{"formula": "alpha-Al2O3", "case": "Cl–La complex (Cl_O–La_Al), charge 0, spin 1/2, about C1 symmetry, nucleus: Al with 6 O at 1.80 to 2.03 Å, 4.9 Å from the atom with the most spin", "xc": "r²SCAN on HSE06 geometries", "remark": "this charge is never the stable one", "e²qQ/h of ²⁷Al [MHz]": -5.75, "atomic spin population (Voronoi partitioning) [electrons]": 0.008}
{"formula": "AlN", "case": "S–S complex (S_N–S_N), charge -1, spin 1/2, about Cs symmetry, nucleus: Al with 4 N at 1.86 to 1.89 Å, 4.96 Å from the atom with the most spin, mean of 2 alike", "xc": "hybrid DFT (HSE06)", "e²qQ/h of ²⁷Al [MHz]": -1.84, "nuclear quadrupole coupling asymmetry η": 0.45, "atomic spin population (Voronoi partitioning) [electrons]": 0.009, "spin-up minus spin-down s occupation in the atom's PAW sphere [electrons]": 0.004, "l = 1 component of the spin population in the atom's PAW sphere [electrons]": 0.003, "Nd↑ − Nd↓ in the atom's PAW sphere [electrons]": 0.001}